DFT results

formula  space group  functional  result
Cl1 O2 Sr1 Tl1  P2$_{1}$/m, No. 11  r2SCAN meta-GGA  mean Bader basin volume (Tl) 20.8 Å³; mean Bader basin volume (Sr) 18.4 Å³; mean Bader basin volume (Cl) 36.0 Å³; mean Bader basin volume (O) 17.1 Å³
As2 Pb3 Se6  P$\bar{3}$, No. 147  r2SCAN+rVV10  mean Bader basin volume (Pb) 25.9 Å³; mean Bader basin volume (As) 22.7 Å³; mean Bader basin volume (Se) 33.0 Å³
C$_{13}$H$_{11}$F$_{6}$N$_{4}$P  P2$_{1}$/m, No. 11  r2SCAN+rVV10  mean Bader basin volume (C) 9.9 Å³; mean Bader basin volume (H) 5.6 Å³; mean Bader basin volume (P) 2.1 Å³; mean Bader basin volume (N) 13.6 Å³; mean Bader basin volume (F) 14.4 Å³
As2 Ca1 Mn1 O7  P2$_{1}$/c, No. 14  r2SCAN+U  mean Bader basin volume (Ca) 12.2 Å³; mean Bader basin volume (Mn) 11.9 Å³; mean Bader basin volume (As) 7.8 Å³; mean Bader basin volume (O) 16.1 Å³
perovskite iron(II) titanate  Pnma, No. 62  r2SCAN+U  mean Bader basin volume (Fe) 9.6 Å³; mean Bader basin volume (Ti) 6.7 Å³; mean Bader basin volume (O) 11.5 Å³
Ba6 F3 N2 P1  C2/m, No. 12  r2SCAN+rVV10  mean Bader basin volume (Ba) 27.3 Å³; mean Bader basin volume (P) 37.6 Å³; mean Bader basin volume (N) 20.6 Å³; mean Bader basin volume (F) 17.0 Å³
I5 Pt1 Rb2  Cmmm, No. 65  r2SCAN+rVV10  mean Bader basin volume (Rb) 30.7 Å³; mean Bader basin volume (Pt) 19.3 Å³; mean Bader basin volume (I) 46.5 Å³
Ac1 O4 V1  I4$_{1}$/amd, No. 141  r2SCAN meta-GGA  mean Bader basin volume (Ac) 21.2 Å³; mean Bader basin volume (V) 7.6 Å³; mean Bader basin volume (O) 17.3 Å³
KHgAlBr4  Imma  r2SCAN+rVV10  mean Bader basin volume (K) 23.6 Å³; mean Bader basin volume (Hg) 44.6 Å³; mean Bader basin volume (Al) 5.4 Å³; mean Bader basin volume (Br) 42.4 Å³
NiRh2Al3  P4/mmm  r2SCAN meta-GGA  mean Bader basin volume (Ni) 17.4 Å³; mean Bader basin volume (Rh) 21.6 Å³; mean Bader basin volume (Al) 5.3 Å³
Pd2 Sr1 Zn4  P4$_{2}$/mnm, No. 136  r2SCAN meta-GGA  mean Bader basin volume (Sr) 18.0 Å³; mean Bader basin volume (Pd) 22.3 Å³; mean Bader basin volume (Zn) 15.2 Å³
CuSbTe$_{2}$ (copper antimony ditelluride)  Pnma, No. 62  r2SCAN+rVV10  mean Bader basin volume (Cu) 16.2 Å³; mean Bader basin volume (Sb) 28.1 Å³; mean Bader basin volume (Te) 35.0 Å³
La3 P8 Ru8  P4/mmm, No. 123  r2SCAN meta-GGA  mean Bader basin volume (La) 21.4 Å³; mean Bader basin volume (Ru) 16.9 Å³; mean Bader basin volume (P) 18.7 Å³
P1 Rh1 Y2  Amm2, No. 38  r2SCAN meta-GGA  mean Bader basin volume (Y) 15.4 Å³; mean Bader basin volume (Rh) 27.2 Å³; mean Bader basin volume (P) 25.8 Å³
Ge2 Ni5 Sr1  Immm, No. 71  r2SCAN meta-GGA  mean Bader basin volume (Sr) 16.6 Å³; mean Bader basin volume (Ni) 13.8 Å³; mean Bader basin volume (Ge) 15.5 Å³
B2 F10 H1 Y1  P2$_{1}$/m, No. 11  r2SCAN meta-GGA  mean Bader basin volume (Y) 11.7 Å³; mean Bader basin volume (B) 1.0 Å³; mean Bader basin volume (H) 0.9 Å³; mean Bader basin volume (F) 14.1 Å³